First-principles data

Task: estimate the r²SCAN+rVV10 result for the reaction O-H* + AlMe3 → O-AlMe2* + CH4 (AlMe3 = trimethylaluminium) at a full inhibitor layer of bis(dimethylamino)dimethylsilane (bound by SiMe2(NMe2)2 + H* → SiC4H12N* + C2H7N; 2.1 per nm²), less one molecule per cell, on amorphous SiO₂ surface bearing 4.1 OH groups per nm² (in-plane cell area 1.45 nm²) (remark: not checked against measurements; one patch of a glass that a learned potential made; the reference layer relaxed to a lower form; the slab has a lower form).
Answer: E_TS relative to the separated reactants -0.41 eV, E_a from the adsorbed state 0.78 eV, ΔE‡ shift of the TS level by the inhibitor (inhibited − uninhibited, best site on each) 0.51 eV, reaction energy with the products still adsorbed, referenced to the separated reactants -2.06 eV and net reaction energy with reactants and products at infinite separation -1.87 eV

Q: What does rev-vdW-DF2 on r²SCAN+rVV10 geometries give for the reaction Si-O + H2 → Si-H + H-O of one molecule with one Si-O bond in phosphorus-doped oxide (PSG) with 1 P per 8 Si (Si₃₂P₄O₇₄ cell) (at one Si–O–Si linkage of 156°, 1.63 Å breaking bond selected for a low-energy final state, target Si bonded to 4 O, leaving O to 2 Si) (remark: barely checked against measurements; the glass is a bond-switching model; probably about 0.2 eV too low, to judge by coupled cluster on molecules)?
A: The transition state energy E_TS (referenced to the free gas and pristine glass) is 2.51 eV and the reaction barrier measured from the molecule's most stable state beside the bond is 2.19 eV.